Calculated properties

Crystal & System & Theory & Remark & Initial-state energy relative to the isolated neutral site and gas-phase HCl [eV] \\
\hline
O vacancy near the interface of monoclinic HfO$_2$(001) on amorphous SiO$_2$ & 6.0 Å into the amorphous SiO2 from interface 1, total charge 0, reaction: Si-Si + HCl → Si-Cl + H-Si & hybrid DFT (HSE06) & one path at one site in one model; the reactants have a lower arrangement; not checked against measurements & 0.49 \\